Computed values

dipotassium manganate [Pnma] by r2SCAN+U (remark: the magnetic order is undecided) → highest magnetic moment on any atom 0.81 Bohr magnetons, spontaneous magnetization 0.10 T, magnetic energy difference ΔE = E_other − E_FM (lowest-energy other order) 0.0 meV per magnetic atom
Fe₄Sr₃Li₃N₆ [P1] by DFT-PBE → net magnetization 0.02 μ_B/atom